Compound; Symmetry; System; Method; Result
ordered Cd₀.₈Zn₀.₂S₀.₆Se₀.₄(100) surface; Imm2, no. 44; 6.2 Å thick film; HSE06+D3(BJ); calculated direct band gap 2.749 eV
ScBN₂(001) surface; C2/m, no. 12; 4.9 Å thick film; PBE; specific surface energy 0.4 J/m²